First-principles data

adsorbate-free wurtzite-type ZnO(10-10), surface Zn atom (bonded to 3 O, and to C of the adsorbate; 0.3 Å above the adsorbate-free surface's top heavy atom) beside the adsorbed product of the step InMe3 → InMe2* + Me*, coverage 0.75 per nm² / PBEsol ΔSCF on r²SCAN+rVV10 geometries (remark: its lab check passed, but had no case like this; its calibration, in a metal, may not carry over; the product may have lower forms) / core-level Zn 2p3/2 binding energy (from the vacuum level of the adsorbate-free surface, calibrated to one measured line) 1025.81 eV